Compound  Case  Theory  Remark  E_vac − E_CBM [eV]
WSSe  two-dimensional (2D) nanosheet  DFT (LDA)  doubtful  4.2
SnMgSSe  two-dimensional (2D) nanosheet, +2.25% equibiaxial in-plane strain  WC  doubtful  4.5
Pb2SeTe  sheet  DFT-HSE06  -  3.3
Hf2S3Se  two-dimensional (2D) nanosheet  DFT-PBEsol  -  5.2